| formula | space group | theory | formation energy [eV per atom] |
|---|---|---|---|
| BaSnZr<sub>2</sub>O<sub>6</sub> (barium tin zirconium oxide) | Amm2, #38 | MACE-MPA-0 (machine-learned potential) | -2.96 |